DFT results

Crystal & Space group & System & Theory & Remark & Result & experiment \\
\hline
Ba₃Ti₂SnO₉ & Cmmm, #65 & strained +3.38% in shear between [010] and [100] & PBE+U & doubtful & harmonic average of the effective mass of holes over crystal directions 1.174 m0 & - \\
InGaAlN₃ & Cm, #8 & (010) in-plane biaxial strain of -1.2% & revPBE & - & electron effective mass m* 0.17 m0 & - \\
rhombohedral BiAlO₃ & R3c, #161 & (0001) in-plane biaxial strain of -2.25% & r²SCAN+D4 & - & volume per atom 11 Å³/atom & - \\
MgCdAl4O8 & F-43m & - & DFT-PBE & doubtful: it includes the strain energy of another functional's geometry & formation energy per atom -2.7 eV atom⁻¹ & - \\
Na2CoSiO4 & C2/m & - & DFT-PBE & - & volume per atom 10 Å³/atom & - \\
NaPtGe3 & I4mm & - & DFT-PBEsol & - & formation energy per atom -0.3 eV atom⁻¹ & - \\
In₃GaO₆ & R3, #146 & - & DFT-PBE & - & minimum optical phonon frequency ω_min at the Γ point (imaginary modes negative) 120.6 cm⁻¹ & - \\
ZrHfN₂ & Pmmn, #59 & - & DFT (LDA) & - & volume per atom 11 Å³/atom & - \\
InGaSb2 & P3m1 & - & PBE+D3(BJ) & - & minimum optical phonon frequency ω_min at the Γ point (imaginary modes negative) 58.76 cm⁻¹ & - \\
zinc-blende SiC & - & (001) in-plane biaxial strain of -3% & EDIP (force field) & - & minimum optical phonon frequency ω_min at the Γ point (imaginary modes negative) 1027 cm⁻¹ & - \\
V2WTiO8 & Pm & - & PW91 & - & formation energy per atom -2.6 eV atom⁻¹ & - \\
alpha-Zr & P63/mmc & - & DFT (LDA) & doubtful & mean carrier speed at the Fermi energy 2.942 10⁵ m/s & - \\
SnGe & P3m1, #156 & - & GFN1-xTB (tight binding) & - & volume per atom 28 Å³/atom & - \\
wurtzite InAs & P63mc & - & GFN1-xTB (tight binding) & - & minimum optical phonon frequency ω_min at the Γ point (imaginary modes negative) 15.07 cm⁻¹ & - \\
Mo₂Ru₅Co & Amm2, #38 & (010) in-plane biaxial strain of +2% & MACE-MPA-0 (machine-learned potential) & - & volume per atom 14 Å³/atom & - \\
ZnN2H4Te & P21 & - & DFT (r2SCAN) & - & electron effective mass m* 0.44 m0 & - \\
MgTaNbO₆ & P4̄2₁m, #113 & (100) in-plane biaxial strain of -1.5% & DFT-PBEsol & - & unit-cell parameter c 9.028 Å; density 6.477 g cm⁻³; average nearest-neighbor distance ⟨dNN⟩ 1.979 Å; d_min(Mg–first shell) 2.075 Å; longest Mg–X distance (X = first-shell neighbor) 2.081 Å; out-of-plane strain normal to (100) 1.717 % & - \\
Zn₅Hg₂SeTe₆ & Imm2, #44 & using the Cd₅Hg₂SeTe₆ cell parameters & hybrid DFT (HSE06) & - & calculated Eg^dir 0.750 eV & - \\
GaB₄N₃P₂ & R3m, #160 & - & DFT-PBE & doubtful: it includes the strain energy of another functional's geometry & formation energy per atom -0.3 eV atom⁻¹ & - \\
TaNb₃V₂C₆ & C2/m, #12 & uniaxial [010] strain of +0.8% & DFT-PBEsol & - & volume per atom 10 Å³/atom & - \\
TaIrSi2 & Pmn21 & - & DFT-PBE & - & density 12.27 g cm⁻³; average nearest-neighbor distance ⟨dNN⟩ 2.544 Å; length of lattice vector a 4.131 Å; b 5.594 Å; unit-cell parameter c 5.029 Å; mean distance between the tantalum site and the 15 closest atoms 2.975 Å & - \\
K₅AgSe₃ & P6̄2m, #189 & - & DFT-PBEsol & - & volume per atom 36 Å³/atom & - \\
HfZrO₄ & Cmmm, #65 & +1.5% biaxial strain in (001), no Poisson relaxation & hybrid DFT (HSE06) & - & calculated Eg^dir 5.094 eV & - \\
Ag₅In₃Sb₄ & Pmm2, #25 & (001) in-plane biaxial strain of +0.8% & DFT-PBEsol & - & calculated E_gap 0.0 eV & - \\
Pb2HfTaO6 & P4/mmm & +1% biaxial strain in the (001) plane & PET-OMAD-S (machine-learned potential) & - & volume per atom 14 Å³/atom & - \\
SiO2 & Cmcm & - & DFT (r2SCAN) & - & electron effective mass m* 0.63 m0 & SiO2 (amorphous): electron mass = 0.5 m_e (film, tunnelling effective mass, thermally grown thin oxide, Fowler-Nordheim tunnelling) \\
Mn₃Fe₃Si₂ & P6̄m2, #187 & - & DFT-PBEsol & - & density 7.442 g cm⁻³; average nearest-neighbor distance ⟨dNN⟩ 2.467 Å; length of lattice vector a 4.970 Å; unit-cell parameter c 4.052 Å; mean distance between the silicon site and the 12 closest atoms 2.487 Å & - \\
AlB₃As₄ & P4̄3m, #215 & (001) in-plane biaxial strain of -4.5% & rSCAN & - & calculated E_gap 0.5 eV & - \\
InAlN₂O₈ & C2, #5 & - & SevenNet-l3i5 (machine-learned potential) & - & minimum optical phonon frequency ω_min at the Γ point (imaginary modes negative) 78.51 cm⁻¹ & - \\
GeSi4C5 & R3m & - & GFN1-xTB (tight binding) & - & volume per atom 11 Å³/atom & - \\
HfTi₇N₈ & P2/m, #10 & - & PET-OMAD-S (machine-learned potential) & - & volume per atom 10 Å³/atom & - \\
Al₃As₂Sb & P3m1, #156 & (0001) in-plane biaxial strain of -1% & DFT (r2SCAN) & without LO-TO splitting & highest-frequency Γ mode without LO–TO splitting 385 cm⁻¹ & - \\